formula, case, theory, remark, result
amorphous indium-gallium oxide (1:5 In:Ga), "O atom (bonded to 3 Ga; 3.16 Å from the defect) at interstitial H (charge -1; as a hydroxyl; nearest metals Ga at 2.6 Å, In at 2.7 Å, Ga at 2.8 Å, Ga at 2.9 Å and Ga at 3.2 Å)", r2SCAN meta-GGA, "not checked against measurements; a learned potential made the glass; metals trap two of the electrons, and in HSE06 such forms are almost never as stable as charge +1; includes a lasting rearrangement of the glass; without the cell's charged background, about 0.2 eV higher per unit of positive charge; with the core hole its sign may differ", initial-state O 1s core-level binding energy shift relative to the O average in the defect-free film -0.17 eV; initial-state oxygen 1s core-electron binding energy minus that of the same atom without the defect -0.72 eV
amorphous In-Ga-Zn-O (In:Ga:Zn = 4:1:1), "O atom (bonded to 4 In; 2.92 Å from the defect) at an O vacancy with one H 4.2 Å away (charge -1; as H on metal; the missing O was bonded to 1 In and 2 Ga; the metals nearest to the vacant site are Zn at 1.7 Å, In at 1.8 Å, In at 2.3 Å, In at 2.4 Å and Ga at 3.5 Å)", r2SCAN meta-GGA, "not checked against measurements; a learned potential made the glass; metals trap two of the electrons, and in HSE06 such forms are almost never as stable as charge +1; without the cell's charged background, about 0.2 eV higher per unit of positive charge; with the core hole its sign may differ", initial-state O 1s core-level binding energy shift relative to the O average in the defect-free film 0.10 eV; initial-state oxygen 1s core-electron binding energy minus that of the same atom without the defect -0.08 eV
amorphous In-Ga-Zn oxide (In:Ga:Zn = 5:1:3), "O atom (neighbours Zn at 1.92 Å (which has 4 O), Zn at 1.97 Å (4 O), Zn at 2.00 Å (4 O), In at 2.32 Å (6 O)), defect-free, quenched sample 5", r2SCAN meta-GGA, not checked against measurements; a learned potential made the glass, initial-state O 1s core-level binding energy shift relative to the O average in the defect-free film 0.00 eV
amorphous In-Ga-Zn-O (In:Ga:Zn = 3:2:1), "O atom (bonded to 3 In and 1 Ga; 3.51 Å from the defect) at interstitial H (charge +1; as a hydroxyl; nearest metals Zn at 2.4 Å, Ga at 2.5 Å, Zn at 2.5 Å, In at 2.9 Å and In at 3.1 Å)", r2SCAN meta-GGA, "not checked against measurements; a learned potential made the glass; without the cell's charged background, about 0.2 eV higher per unit of positive charge; with the core hole its sign may differ", initial-state O 1s core-level binding energy shift relative to the O average in the defect-free film 0.88 eV; initial-state oxygen 1s core-electron binding energy minus that of the same atom without the defect 0.19 eV
amorphous gallium-zinc oxide (1:1 Ga:Zn), "O atom (bonded to 1 Ga and 2 Zn; 3.15 Å from the defect) at an O vacancy (charge 0; the missing O was bonded to 3 Ga; nearest metals Ga at 1.6 Å, Ga at 1.7 Å, Ga at 2.4 Å, Zn at 3.0 Å and Zn at 3.4 Å)", r2SCAN meta-GGA, not checked against measurements; a learned potential made the glass; with the core hole its sign may differ, initial-state O 1s core-level binding energy shift relative to the O average in the defect-free film 0.01 eV; initial-state oxygen 1s core-electron binding energy minus that of the same atom without the defect -0.13 eV
amorphous gallium-zinc oxide (5:1 Ga:Zn), "O atom (bonded to 2 Ga and 1 Zn; 3.58 Å from the defect) at an O vacancy (charge 0; the missing O was bonded to 3 Ga; nearest metals Ga at 1.6 Å, Ga at 1.7 Å, Ga at 2.1 Å, Zn at 2.8 Å and Ga at 3.0 Å)", r2SCAN meta-GGA, not checked against measurements; a learned potential made the glass; with the core hole its sign may differ, initial-state O 1s core-level binding energy shift relative to the O average in the defect-free film 0.30 eV; initial-state oxygen 1s core-electron binding energy minus that of the same atom without the defect -0.17 eV
amorphous indium-zinc oxide (1:3 In:Zn), "O atom (bonded to 1 In and 3 Zn; 3.80 Å from the defect) at an O vacancy (charge 0; the missing O was bonded to 2 In and 1 Zn; nearest metals Zn at 1.2 Å, In at 1.9 Å, In at 2.1 Å, Zn at 3.2 Å and Zn at 3.4 Å)", r2SCAN meta-GGA, not checked against measurements; a learned potential made the glass; with the core hole its sign may differ, initial-state O 1s core-level binding energy shift relative to the O average in the defect-free film 0.04 eV; initial-state oxygen 1s core-electron binding energy minus that of the same atom without the defect 0.10 eV
amorphous indium-zinc oxide (5:1 In:Zn), "O atom (bonded to 4 In; 3.37 Å from the defect) at an O vacancy holding two H (charge 0; as two H on metals; the missing O was bonded to 3 In; nearest metals In at 2.0 Å, In at 2.1 Å, In at 2.2 Å, In at 3.3 Å and Zn at 3.3 Å)", r2SCAN meta-GGA, not checked against measurements; a learned potential made the glass; with the core hole its sign may differ, initial-state O 1s core-level binding energy shift relative to the O average in the defect-free film 0.24 eV; initial-state oxygen 1s core-electron binding energy minus that of the same atom without the defect -0.02 eV
amorphous In₂O₃, "O atom (bonded to 4 In; to 3 In without the defect; 3.31 Å from the defect) at interstitial H (charge -1; as a hydroxyl; nearest metals In at 2.3 Å, In at 2.6 Å, In at 2.7 Å, In at 2.9 Å and In at 3.0 Å)", r2SCAN meta-GGA, "not checked against measurements; a learned potential made the glass; metals trap two of the electrons, and in HSE06 such forms are almost never as stable as charge +1; includes a lasting rearrangement of the glass; without the cell's charged background, about 0.2 eV higher per unit of positive charge; with the core hole its sign may differ", initial-state O 1s core-level binding energy shift relative to the O average in the defect-free film 0.12 eV; initial-state oxygen 1s core-electron binding energy minus that of the same atom without the defect 0.08 eV
amorphous Ga-Zn oxide (Ga:Zn = 2:1), "O atom (bonded to 3 Ga and 1 Zn; 2.66 Å from the defect) at an O vacancy holding one H (charge +1; as H on metal; the missing O was bonded to 3 Ga; nearest metals Ga at 1.6 Å, Ga at 2.7 Å, Ga at 3.2 Å, Ga at 3.4 Å and Zn at 3.4 Å)", r2SCAN meta-GGA, "not checked against measurements; a learned potential made the glass; without the cell's charged background, about 0.2 eV higher per unit of positive charge; with the core hole its sign may differ", initial-state O 1s core-level binding energy shift relative to the O average in the defect-free film 0.23 eV; initial-state oxygen 1s core-electron binding energy minus that of the same atom without the defect 0.21 eV
amorphous In-Ga-Zn oxide (In:Ga:Zn = 1:3:2), "O atom (of a hydroxyl; neighbours Ga at 1.83 Å (which has 4 O), Zn at 1.92 Å (4 O); H at 0.981 Å; 0.98 Å from the defect) at interstitial H (charge +1; as a hydroxyl; nearest metals Ga at 2.4 Å, Zn at 2.6 Å, Ga at 2.7 Å, Ga at 2.9 Å and Zn at 3.0 Å)", r2SCAN meta-GGA, "not checked against measurements; a learned potential made the glass; without the cell's charged background, about 0.2 eV higher per unit of positive charge; with the core hole its sign may differ", initial-state O 1s core-level binding energy shift relative to the O average in the defect-free film 0.96 eV; initial-state oxygen 1s core-electron binding energy minus that of the same atom without the defect 1.11 eV
amorphous indium-gallium oxide (2:1 In:Ga), "O atom (of a hydroxyl; neighbours In at 2.09 Å (which has 4 O), In at 2.35 Å (7 O), In at 2.53 Å (6 O); H at 0.974 Å; 0.97 Å from the defect) at interstitial H (charge -1; as a hydroxyl; nearest metals Ga at 2.3 Å, In at 2.4 Å, In at 2.5 Å, In at 2.7 Å and In at 2.8 Å)", r2SCAN meta-GGA, "not checked against measurements; a learned potential made the glass; it may ionize in a larger cell; metals trap two of the electrons, and in HSE06 such forms are almost never as stable as charge +1; without the cell's charged background, about 0.2 eV higher per unit of positive charge; with the core hole its sign may differ", initial-state O 1s core-level binding energy shift relative to the O average in the defect-free film 0.58 eV; initial-state oxygen 1s core-electron binding energy minus that of the same atom without the defect 0.19 eV
amorphous In-Ga-Zn oxide (In:Ga:Zn = 1:2:1), "O atom (bonded to 1 In, 1 Ga and 1 Zn; 3.67 Å from the defect) at interstitial H (charge -1; as H on metal; nearest metals In at 1.7 Å, Ga at 2.5 Å, Ga at 3.1 Å, Ga at 3.1 Å and In at 3.2 Å)", r2SCAN meta-GGA, "not checked against measurements; a learned potential made the glass; usually not the lowest form at this charge; without the cell's charged background, about 0.2 eV higher per unit of positive charge; with the core hole its sign may differ", initial-state O 1s core-level binding energy shift relative to the O average in the defect-free film -0.41 eV; initial-state oxygen 1s core-electron binding energy minus that of the same atom without the defect -0.09 eV
amorphous indium-gallium oxide (1:2 In:Ga), "O atom (bonded to 1 In and 2 Ga; 2.24 Å from the defect) at an O vacancy holding one H (charge -1; as H on metal; the missing O was bonded to 3 Ga; nearest metals Ga at 1.6 Å, In at 2.2 Å, Ga at 2.3 Å, Ga at 2.9 Å and Ga at 3.4 Å)", r2SCAN meta-GGA, "not checked against measurements; a learned potential made the glass; metals trap two of the electrons, and in HSE06 such forms are almost never as stable as charge +1; without the cell's charged background, about 0.2 eV higher per unit of positive charge; with the core hole its sign may differ", initial-state O 1s core-level binding energy shift relative to the O average in the defect-free film -0.05 eV; initial-state oxygen 1s core-electron binding energy minus that of the same atom without the defect -0.39 eV
amorphous In-Ga-Zn-O (In:Ga:Zn = 2:1:1), "O atom (bonded to 4 In; 3.56 Å from the defect) at an O vacancy holding one H (charge -1; as H on metal; the missing O was bonded to 1 In and 2 Ga; nearest metals Ga at 1.9 Å, Ga at 2.0 Å, In at 2.3 Å, In at 3.0 Å and Zn at 3.5 Å)", r2SCAN meta-GGA, "not checked against measurements; a learned potential made the glass; it may ionize in a larger cell; metals trap two of the electrons, and in HSE06 such forms are almost never as stable as charge +1; without the cell's charged background, about 0.2 eV higher per unit of positive charge; with the core hole its sign may differ", initial-state O 1s core-level binding energy shift relative to the O average in the defect-free film 0.01 eV; initial-state oxygen 1s core-electron binding energy minus that of the same atom without the defect -0.25 eV
amorphous In-Ga-Zn-O (In:Ga:Zn = 1:3:6), "O atom (neighbours Ga at 1.80 Å (which has 4 O), Zn at 1.89 Å (4 O), Zn at 1.95 Å (4 O)), non-defective cell, melt-quench realization 8", r2SCAN meta-GGA, not checked against measurements; a learned potential made the glass, initial-state O 1s core-level binding energy shift relative to the O average in the defect-free film -0.48 eV